Calculated properties

unpassivated, adsorbate-free p(2x2) Si(100) with asymmetric surface dimers, reaction SiCl4 → SiCl3* + Cl*, 1.18 nm² slab cell, gas phase at 10 Pa / transition-state theory on r2SCAN+rVV10 (remark: this method missed its lab check on sticking probabilities; a lower path may exist; the path was followed in a higher electronic state; the product may have a lower form) / log10 of net reaction events per site per second at 150 °C, disregarding competing reactions: 0.5 / log10 of net reaction events per site per second at 250 °C, disregarding competing reactions: 0.5 / log10 of net reaction events per site per second at 450 °C, disregarding competing reactions: 0.6
clean Cu(111) surface, reaction [C6H6N]* + Ru(acac)2(CO)2 → acac* + [C6H6N]Ru(acac)(CO)2 (Ru(acac)2(CO)2 = bis(acetylacetonato)dicarbonylruthenium) at a full inhibitor layer of aniline (bound by aniline → C6H6N* + ½ H2; 5.4 per nm²), less one molecule per cell,, 1.48 nm² slab cell, gas phase at 10 Pa / transition-state theory on optB88-vdW//r2SCAN+rVV10 (remark: not checked against measurements; a surface atom is drawn up, over an unknown barrier; an inhibitor lifts off the surface, over an unknown barrier; from a constrained structure, not a true saddle; with estimated vibrations) / Arrhenius activation energy of the reaction from the adsorbed state at 250 °C: 2.74 eV / base-10 logarithm of the unimolecular rate constant from the adsorbed state in s⁻¹ at 250 °C: -13.5 / log10 of the reaction probability per surface collision at 250 °C: -25.8
methylated amorphous SiO<sub>2</sub> with 2.8 × 10¹⁴ Si-CH<sub>3</sub>/cm² and 1.4 × 10¹⁴ OH/cm² (SiOCH model), reaction O-[C3H9Si]* + Cu(dmap)2 → O-Cu(dmap)* + [C3H9Si]dmap (Cu(dmap)2 = bis(1-dimethylamino-2-propoxo)copper) at a full inhibitor layer of (dimethylamino)trimethylsilane (bound by SiMe3(NMe2) + H* → SiC3H9* + C2H7N; 0.7 per nm²), 1.45 nm² surface unit cell / r2SCAN+rVV10 (remark: one patch of a glass that a learned potential made; the slab may have a lower form) / TS Si···O distance, shorter reacting contact: 1.72 Å / longer active Si-O distance in the transition state: 2.24 Å / TS Cu···O distance, shorter reacting contact: 1.89 Å / longer active Cu-O distance in the transition state: 3.41 Å / reacting Cu-N distance at the transition state: 2.07 Å
Si<sub>0.5</sub>Ge<sub>0.5</sub>(100) surface in which each Si–Ge dimer has OH on Si and H on Ge, with the OH alternating between the two sides of the row, tetrakis(dimethylamido)hafnium adsorbed, 1.22 nm² surface unit cell / r2SCAN+rVV10 (remark: one random arrangement of the alloy) / nearest-neighbor distance from the molecule's N to surface Si: 1.91 Å / nearest-neighbor distance from the molecule's Hf to surface O: 2.21 Å / nearest-neighbor distance from the molecule's N to surface H: 2.01 Å / maximum Hf-N bond strain in the molecule on adsorption: 12 %